Computed values

DD-PBE0 predicts that an O vacancy in amorphous In-Ga-Zn oxide (In:Ga:Zn = 10:1:1) (remark: a learned potential made the glass; not checked against measurements) has a standard deviation across sites of the minimum activation energy for a single vacancy jump, in the +2 charge state of 0.29 eV.

DD-PBE0 gives a-InGaZnO (In:Ga:Zn = 2:1:2) with one O atom replaced by F (remark: a learned potential made the glass; not checked against measurements; a lower hop is often missed; one hop doesn't show how mobile it is) a site-to-site σ of the lowest single-hop barrier, F moving in charge state +1 of 0.63 eV.

HISS gives H_i defect in amorphous In-Al oxide, cation ratio In:Al = 2:1 (remark: a learned potential made the glass; not checked against measurements; only 6 of 12 sites gave a value; in r2SCAN it would probably ionise first at most sites; a larger cell would probably lower r2SCAN's barrier at some sites) a σ over sites of the lowest single-hop barrier for metal-bonded H to hydroxyl, charge -1 of 0.28 eV.

DFT-HSE06 predicts that amorphous indium gallium magnesium oxide (In:Ga:Mg = 1:1:1 in atomic ratio) with interstitial hydrogen (remark: a learned potential made the glass; not checked against measurements; in r2SCAN it would probably ionise first at some sites) has a lowest single-hop barrier, standard deviation over sites (q = -1, H moves among the metals) of 0.31 eV.

DFT-HSE06 gives oxygen vacancy in amorphous In–Sn–O (In:Sn = 9:1) (remark: a learned potential made the glass; not checked against measurements) a standard deviation across sites of the minimum activation energy for a single vacancy jump, in the +2 charge state of 0.26 eV.